When hexagonal MoSnS₄ (space group P6̄m2) is calculated with optB88-vdW (remark: doubtful: the gap is so narrow that the bands may be crossed or inverted), the theoretical band gap is 0.07 eV.
We ran DFT (PBE) on Hf2ZrCN2 (space group C2) (-2.4% biaxial strain in the (001) plane) and found that its largest Hf–ligand distance in the first coordination shell is 2.295 angstrom and its strain component in the direction normal to (001) is 1.647 %.
We ran DFT (PBEsol) on Zr3GeSi2N8 (space group Pm) (remark: doubtful) and found that its directionally averaged hole effective mass (harmonic mean) is 1.833 mₑ.
When monoclinic ordered In₀.₇₅Ga₀.₂₅Bi (space group Cm) (in the In₃GaSb₄ lattice) is calculated with DFT (PBE), the ⟨dNN⟩ is 2.789 angstrom and the mean bond length between the Bi site and its 4 nearest neighbours is 2.831 angstrom.
When tetragonal SbFeO₃ (space group P4mm) is calculated with DFT (PBE) (remark: not the ground state), the total magnetic moment per atom is 1.00 μB per atom.
When monoclinic Mg₂CdCaSe₄ (space group Cm) (biaxial ε∥ = +2%, (001) plane) is calculated with PBE+D3, the directionally averaged hole effective mass (harmonic mean) is 0.740 mₑ.
When orthorhombic Ga₆NP₅ (space group C222) is calculated with SevenNet-0 (machine-learned potential), the V/N is 19.3 Å³/atom.
We ran DFT (r2SCAN) on trigonal ordered In₀.₅Ga₀.₅N (space group P3m1) (biaxial ε∥ = +1.5%, (0001) plane) (remark: without LO-TO splitting) and found that its highest phonon wavenumber at q = 0 (without LO–TO splitting) is 647 cm^-1.